r2SCAN predicts that interfacial Ag in the coincidence cell of Cu(111) on Ta-terminated trigonal Ta2N(0001) (solute on the most open Cu site, one per 0.72 nm², 13:9 cell match, 13.9° rotation, Ta2N strain -1.2% and -1.2%) (remark: not checked against measurements; an idealized interface, with no sites tried inside the Ta2N) has a segregation energy from substitutional solution in bulk copper (negative when the solute is bound) of 0.16 eV.
PBEsol gives W self-diffusion along the Σ17 (530)[001] symmetric tilt grain boundary in bcc W (remark: the same calculation in r2SCAN missed its lab check) an energy required to form a W vacancy of 1.53 eV and an energy required to form a W self-interstitial of 1.80 eV.